r²SCAN run on Ge substituting for Al at the (211) twin boundary in θ-CuAl2, most stable site, one solute atom per 0.74 nm² finished: minimum Ge-Cu distance from the solute = 2.46 Å, minimum Ge-Al distance from the solute = 2.66 Å, Bader charge of the germanium solute = -1.08 e, Voronoi volume VV of solute Ge = 15.4 Å3